Simulation summary

Calculations on the reaction Zn-O + HF → Zn-F + H-O of one molecule with one Zn-O bond in amorphous InGaZnO4 network (at one 1.99 Å bond picked for a low product, with the attacked Zn bonded to 4 O, and the leaving O to 1 Ga, 1 Zn and 1 In at angles of 100° and 116° to the bond) with r²SCAN+rVV10 (remark: this method missed its lab check on reaction energies; a learned potential made the glass; other bonds change too; the search is unsure in glasses with a metal; the molecule falls apart with no barrier; includes a lasting rearrangement of the glass) yield a reaction Gibbs energy at 25 °C and 1 bar partial pressure of each gas of -0.85 eV, a reaction Gibbs energy at 400 °C and 1 bar partial pressure of each gas of -0.27 eV and a reaction Gibbs energy at 900 °C and 1 bar partial pressure of each gas of 0.49 eV.